Calculated properties

K2MgCoF6 in P4/mmm; r2SCAN+U; electron density-of-states effective mass 35 m₀; 300 K effective density of conduction-band states NC 5.2e+21 cm^-3; gap to the next-higher conduction band in the same spin channel 0.99 eV; hole effective mass mp* 19 m₀; valence band DOS mass 16 m₀; effective density of states for holes at T = 300 K 1.6e+21 cm^-3
Sc2MgTiO in P4/mmm; DFT-r2SCAN; formation energy -1.22 eV/atom